According to DFT (PBEsol), CaGeAs2O8 (C2/m) has an ε∞ (isotropic average) of 3.497 and a zero-frequency electronic refractive index (directional average) of 1.870.